compound & theory & remark & result \\
\hline
TaB$_{2}$(0001) deposited on Cr$_{3}$C(010) & r2SCAN+rVV10 & - & work of separation 6.53 J/m²; shortest distance across 2.52 Å; contact potential 0.219 eV \\
ScTaO$_{4}$(11$\bar{1}$) with a Ca$_{4}$Bi$_{2}$O(001) overlayer & r2SCAN+rVV10 with HSE06 band edges & - & valence offset (film less substrate) 4.71 eV; conduction offset (film less substrate) -0.162 eV \\
MgAl$_{2}$C$_{2}$(10$\bar{1}$1) deposited on SnO$_{2}$(110) & r2SCAN+rVV10 & - & work of separation 1.81 J/m²; shortest distance across 1.80 Å; interface dipole -1.60 eV \\
Cu(100) deposited on TlI(010) & r2SCAN+rVV10 & this method failed a lab check: work of separation & work of separation 0.810 J/m² \\
I41/amd Sn(100) on Pm-3m YMg(110), fit 2 & r2SCAN+rVV10 & - & work of separation 2.18 J/m²; shortest distance across 2.93 Å; contact potential 0.258 eV \\
Ca$_{4}$As$_{2}$O(101) with a CaI$_{2}$(0001) overlayer & r2SCAN+rVV10 with HSE06 band edges & - & valence offset (film less substrate) -2.73 eV; conduction offset (film less substrate) -0.312 eV \\
Li$_{3}$NbO$_{4}$(100) deposited on KErS$_{2}$(10$\bar{1}$4) & r2SCAN+rVV10 & - & work of separation 0.565 J/m²; shortest distance across 2.38 Å; interface dipole -0.647 eV \\
SrCO$_{3}$(101) deposited on GeAsSe(001) & r2SCAN+rVV10 & - & work of separation 0.248 J/m²; shortest distance across 3.04 Å; interface dipole -0.179 eV \\
Ca$_{2}$SnO$_{4}$(010) deposited on CoAl$_{2}$O$_{4}$(111) & r2SCAN+rVV10 & - & work of separation 1.82 J/m²; shortest distance across 1.82 Å; interface dipole -1.69 eV \\
monolayer Mg(OH)$_{2}$ stacked on monolayer SnSb$_{2}$Te$_{4}$ & HSE06 with r2SCAN's spin-orbit shift & - & theoretical lower sheet's gap 0.585 eV; theoretical upper sheet's gap 4.69 eV \\
Y$_{3}$Ge$_{5}$(010) deposited on NiSi(001) & r2SCAN+rVV10 & - & work of separation 2.36 J/m²; shortest distance across 2.37 Å; contact potential -0.943 eV \\
AlInP$_{2}$(100) [zincblende (110)] with a hexagonal Si$_{3}$N$_{4}$(10$\bar{1}$0) overlayer & r2SCAN+rVV10 with HSE06 band edges & - & valence offset (film less substrate) -0.767 eV; conduction offset (film less substrate) 2.84 eV \\
Pnma PbBr2(001) on Fm-3m HfO2(111) & r2SCAN+rVV10 with HSE06 band edges & - & valence offset (film less substrate) 0.977 eV; conduction offset (film less substrate) -0.942 eV \\
cubic GaN(110) deposited on InAs(110) & r2SCAN+rVV10 & - & work of separation 1.21 J/m²; shortest distance across 2.25 Å; interface dipole 0.192 eV \\
W$_{2}$C(101)–Au(111) interface & r2SCAN+rVV10 & - & work of separation 2.93 J/m²; work of adhesion (at most twice the metal's surface energy) 2.45 J/m²; contact angle 0 degrees; spacing 1.96 Å \\
monolayer Sb2Te3 on Bi(0001) & r2SCAN+rVV10 & - & unrelaxed work of separation 0.316 J/m²; spacing 3.21 Å; work function of the contact 3.97 eV; change of vacuum level on adding the sheet 0.247 eV \\